Calculations on NbCoGa (space group P-62m) with DFT (r2SCAN) yield a nearest neighbours (Co–Ga) of 2.45 Å and a nearest neighbours (Nb–Co) of 2.64 Å.
With DFT (r2SCAN), we obtain for CsPtAtO₆ (space group P312, #149) a nearest neighbours (Pt–O) of 1.99 Å, a nearest neighbours (At–O) of 2.06 Å and a nearest neighbours (Cs–O) of 3.04 Å.
With r2SCAN+rVV10, we obtain for potassium sodium zirconium telluride (K₃NaZr₂Te₆) (space group C2/m, #12) a nearest neighbours (Zr–Te) of 2.93 Å, a nearest neighbours (Na–Te) of 3.15 Å and a nearest neighbours (K–Te) of 3.35 Å.
Calculations on bismuth gold selenide (BiAuSe) (space group P3m1, #156) with r2SCAN+rVV10 yield a nearest neighbours (Au–Se) of 2.75 Å and a nearest neighbours (Bi–Au) of 2.85 Å.